Simulation summary

According to DFT (r2SCAN), a Zn atom (bonded to 4 O; 3.50 Å from the defect) at an O vacancy holding one H (charge -1; as H on metal; the missing O was bonded to 3 Ga; nearest metals Ga at 1.9 Å, Ga at 2.4 Å, Ga at 2.5 Å, Ga at 2.7 Å and Zn at 3.4 Å) in InGaZnO4 (amorphous, quench rate = 3 K/ps) (remark: not checked against measurements; a learned potential made the glass; it may ionize in a larger cell; metals trap two of the electrons, and in HSE06 such forms are almost never as stable as charge +1; without the cell's charged background, about 0.2 eV higher per unit of positive charge; with the core hole its sign may differ) has an initial-state contribution to the Zn 1s binding energy shift from the average over Zn atoms in the defect-free film of 0.51 eV and an initial-state Zn 1s core-level shift (CLS) from the same atom's binding energy in the pristine structure of 0.17 eV.